Cd4Se3Te (Cm), +2.25% shear strain between [010] and [100] by HSE06@PBE → calculated band gap 1.04 eV
tetragonal Ba4HfNb2O12Sn (P4/mmm) by LDA (remark: doubtful) → density of states within about 0.4 eV of the Fermi level 0.233 states/eV per atom
monoclinic O4ScTa (Pc), pressurized to 3 GPa by TPSS → calculated smallest direct gap 3.291 eV
hexagonal C2HfSi (P63mc), ε_[11-20] = -3%, uniaxial by PBEsol → mean transverse strain 0.801 %